First-principles data

Crystal & System & Functional & Remark & ⁷¹Ga quadrupolar coupling constant C_Q [MHz] \\
\hline
amorphous InGaZnO4 generated with a cooling rate of 270 K/ps & Ga atom (bonded to 4 O; to 5 O without the defect; 2.10 Å from the defect) at an O vacancy (charge +2; the missing O was bonded to 1 In and 2 Ga; nearest metals Ga at 2.1 Å, In at 2.2 Å, Ga at 2.4 Å, Zn at 3.0 Å and Ga at 3.0 Å) & LAK on r2SCAN geometries & such values missed their lab check; a learned potential made the glass; includes a lasting rearrangement of the glass & -17.1 \\
a-Ga2O3 & Ga atom (bonded to 4 O; 3.66 Å from the defect) at an O vacancy holding two H (charge 0; as two H on metals; the missing O was bonded to 3 Ga; nearest metals Ga at 1.7 Å, Ga at 1.9 Å, Ga at 2.1 Å, Ga at 2.9 Å and Ga at 3.2 Å) & HSE06 on r2SCAN geometries & such values missed their lab check; a learned potential made the glass & 2.4 \\